Crystal & Space group & Case & Theory & Remark & Result & observed \\
\hline
InMn$_{4}$Ti & No. 216 & - & AM05 & doubtful & D(E) averaged from about 0.2 eV below to about 0.2 eV above E$_{F}$ 1.535 states/eV per atom; DOS spin polarization near E$_{F}$ -24.26 %; max. atomic spin moment m$_{s}$ 2.466 μB & - \\
CuIr$_{6}$Ti$_{5}$ & No. 71 & - & HSE06 & - & computed band-gap energy 0.00 eV & - \\
RuS4 & C2/c & - & r²SCAN+D3(BJ) & - & mass density 3.474 g/cc; ⟨d$_{NN}$⟩ 2.068 Å; a-axis length 10.74 Å; unit cell dimension b 5.225 Å; lattice parameter c 7.949 Å; ∠(a, c) of the conventional cell 100.6 degrees & - \\
rock-salt CsH & Fm-3m & - & GW (G0W0@PBE) & - & computed band-gap energy 4.22 eV & band gap = 4.4 eV (at zero pressure) \\
C14 Co$_{2}$Ta & No. 194 & +4.5% [11$\bar{2}$0] uniaxial strain, lateral dimensions fixed & EAM (force field) & - & E$_{strained}$ − E$_{unstrained}$ 20.93 meV/atom; axial stress under uniaxial loading (tensile positive) 10.74 GPa & - \\
PbNiLuLi & No. 216 & - & PBEsol & - & hole effective mass m$_{h}$* harmonically averaged over directions 0.241 m_e & - \\
Rh$_{3}$Ir & No. 221 & - & PBEsol & - & elastic modulus C$_{44}$ 226.5 GPa; Hill-averaged Poisson ratio 0.251; longitudinal wave velocity of the polycrystalline aggregate 6.122 km/s; transverse elastic wave velocity in the polycrystal 3.530 km/s; Debye temperature from elastic constants 487.5 K & - \\
ordered SrSn$_{0.75}$Si$_{0.25}$ & No. 25 & - & PBEsol & - & D(E) averaged from about 0.2 eV below to about 0.2 eV above E$_{F}$ 0.448 states/eV per atom & - \\
CdCa$_{5}$ & No. 12 & - & PET-OMat-S (machine-learned potential) & - & isotropic shear modulus μ (Hill approximation) 9.03 GPa; VRH Young's modulus 23.24 GPa; Hill-averaged Poisson ratio 0.287; longitudinal wave velocity of the polycrystalline aggregate 3.632 km/s; transverse elastic wave velocity in the polycrystal 1.984 km/s; Debye temperature from elastic constants 196.4 K & - \\
Hf$_{2}$Si$_{6}$C$_{7}$Ge & No. 160 & - & PET-OMAD-S (machine-learned potential) & - & volume 12.7 Å³/atom & - \\
TlGeBiI$_{6}$ & No. 149 & - & HSE06 & - & E$_{f}$ -0.58 eV atom⁻¹ & - \\
B2Al10AsP7Sb4 & Cm & - & SevenNet-0 (machine-learned potential) & - & lowest zone-centre optic mode frequency (negative when imaginary) 32.66 1/cm & - \\
In$_{2}$AgLiSe$_{4}$ & No. 82 & - & PBEsol & - & hole effective mass m$_{h}$* harmonically averaged over directions 0.377 m_e & - \\
MgPb$_{5}$SeTe$_{5}$ & No. 156 & - & HSE06 & - & computed band-gap energy 0.96 eV & - \\
Al$_{5}$Ni$_{4}$Ti & No. 123 & biaxially strained by +2% in the (001) plane & PBEsol & - & D(E) averaged from about 0.2 eV below to about 0.2 eV above E$_{F}$ 0.499 states/eV per atom; E$_{strained}$ − E$_{unstrained}$ 6.345 meV/atom; mean in-plane stress σ$_{∥}$ (positive = tensile) 3.990 GPa & - \\
Bi$_{2}$Sb$_{4}$O$_{8}$BrCl & No. 139 & lattice fixed to that of In$_{2}$Sb$_{4}$O$_{8}$BrCl & rSCAN & - & hole effective mass m$_{h}$* harmonically averaged over directions 0.623 m_e & - \\
PbGe3Te4 & Cm & - & HSE06 & - & computed band-gap energy 0.88 eV & - \\
Zn$_{3}$BeSe$_{4}$ & No. 215 & +3% [001] uniaxial strain, lateral dimensions fixed & HSE06 & - & computed band-gap energy 2.73 eV & - \\
Sn$_{4}$Au$_{4}$Sr$_{3}$Ba & No. 12 & - & LDA & doubtful: it relaxed to a cell whose proportions differ from the given one's by over 8% & volume 26.2 Å³/atom & - \\
cubic titanium trialuminide & - & biaxially strained by -0.75% in the (001) plane & EAM (force field) & - & volume 16.5 Å³/atom & - \\
MgHgZnTe3 & Imm2 & - & LDA & - & volume 31.4 Å³/atom & - \\
ordered Hf$_{0.5}$Zr$_{0.5}$N & No. 187 & relaxed from P$\bar{6}$m2 & PBEsol & - & E$_{f}$ -1.93 eV atom⁻¹ & - \\
LuHBrI & No. 156 & - & optPBE-vdW & doubtful: it includes the strain energy of another functional's geometry & E$_{f}$ -1.50 eV atom⁻¹ & - \\
AlGa$_{4}$InN$_{6}$ & No. 143 & -0.5% [0001] uniaxial strain & r2SCAN & - & photon energy at which the absorption coefficient reaches 10 μm⁻¹ 3.787 eV; reflectivity R(λ = 589 nm) 18.16 %; index of refraction at 589 nm 2.486; imaginary refractive index (589 nm) 0.003; index of refraction at 193 nm 2.716; imaginary refractive index (193 nm) 1.114 & - \\